Computed values

With r2SCAN on r2SCAN+rVV10 geometries, we obtain for a surface Mo atom (bonded to H and 10 Mo, and to C and Ga of the adsorbate; 0.1 Å above the adsorbate-free surface's top heavy atom; one of 2 alike) beside intact adsorbed GaEt3 on clean (110) surface of molybdenum (coverage 0.89 per nm²) (remark: at best metastable, as a reacted form is lower) a Bader atomic charge q(Mo) in the electronic ground state of 0.15 e and a QTAIM charge of Mo in the presence of the core hole, including the hole's charge of -0.31 e.